First-principles data

We ran r2SCAN with HSE06 band edges on In_{i} in In5Bi3S12 in C2/m (remark: further charges may be stable) and found that its ZPL energy for hole capture by the +1 charge state is 1.12 eV, its E_rel (h⁺ capture at q = +1) is 0.46 eV, its average phonon energy ⟨ħω⟩ for hole trapping at a defect of charge +1 is 20 meV, its lower limit of the Huang-Rhys parameter for hole capture at q = +1 is 23.0, its classical barrier for nonradiative hole capture in charge state +1 is 0.24 eV and its PL peak position for radiative hole capture by the +1 charge state is 0.66 eV.